C40 chromium disilicide, neutral vacant Si site (Va_Si), simulation box of 27 atoms by PBE0 -> calculated gap between filled and empty levels 0.000 eV, net spin moment of the cell 4 μB, largest spin moment on one atom 0.961 μB